| crystal | functional | crystal density [g/cm³] | mean nearest-neighbour distance [angstrom] | lattice parameter a [angstrom] | avg. NN distance at the W site (6 neighbors) [angstrom] | lab value |
|---|---|---|---|---|---|---|
| MgCu2-type W2Zr | PBEsol | 14.01 | 2.834 | 7.579 | 2.679 | density 14.31 g/cm³ (Cu2Mg type), a = 7.619 Å (MgCu2 type (C15)) |